{"formula": "an isolated pair of neutral Ge and Br atoms", "case": "lowest electronic state found, relative to the separate atoms", "xc": "scalar-relativistic PBE0", "remark": "not checked against measurements", "interatomic potential at 0.25 Å [eV]": 11319.2, "interatomic potential at 0.3 Å [eV]": 7336.8, "interatomic potential at 0.35 Å [eV]": 4881.1, "interatomic potential at 0.4 Å [eV]": 3409.3, "interatomic potential at 0.45 Å [eV]": 2439.2, "interatomic potential at 0.5 Å [eV]": 1775.4}